Computed values

According to r²SCAN, a (010) film of BaSr2Ga2Si2 (film thickness ~12 Å, plane indexed on the ordered lattice) has a WF of 3.43 eV.

According to HISS, the (100) surface of HgGeSe (Pmn21) (7.8 Å film) has a theoretical lowest direct bandgap of 0.971 eV.

According to GGA-PBEsol, an Au-on-Cu substitution (site 5 of 5) in Pt4NiCu11 (Fmmm) (substituted fraction x = 1/22) has a substitutional energy of 0.28 eV.

At the rVV10 level, TaMo3Se8 (Imm2) shows a D(E) averaged from about 0.4 eV below to about 0.4 eV above EF of 0.348 states/eV per atom.

At the r²SCAN level, Lu6In2S11O (P1) shows a hole effective mass mh* harmonically averaged over directions of 1.692 m₀ and an energy of mixing ΔE_mix (reference states: Lu3InO6 and Lu3InS6, both in space group R-3) of 37.47 meV per atom.

According to HSE, Ga substituting for Al (6-fold site) in Y3Ag2Al7 (C2/m) (1 in 21) has a D(E) averaged from about 0.4 eV below to about 0.4 eV above EF of 0.288 states/eV per atom.

At the HSE level, La4H11F (Cm) shows an energy of mixing ΔE_mix (reference states: LaF3 and LaH3, both in space group P63/mmc) of 10.79 meV per atom.

According to HSE, the (100) facet of LuBiO3 (Pnma) (9.1 Å thick layer) has a theoretical VBM–CBM gap of 3.16 eV.

At the MACE-MPA-0 (machine-learned potential) level, YScSb2 (P-3m1) shows a compression modulus of 55 GPa.

According to HSE, the (001) facet of perovskite NaCoF3 (10.7 Å thick layer) (remark: not the ground state) has an avg. NN distance rNN of 2.066 Å, a z_max − z_min of the slab's atomic positions of 9.924 Å and a shortest interatomic distance d_min of 1.908 Å.

At the HSE level, the (10-10) surface of AuCu5 (P-62m) (15.6 Å film) (remark: doubtful) shows a D(E) averaged from about 0.2 eV below to about 0.2 eV above EF of 0.235 states/eV per atom.

At the HSE level, LiSrZnF6 (P312) shows a D(E) averaged from about 0.4 eV below to about 0.4 eV above EF of 0.558 states/eV per atom.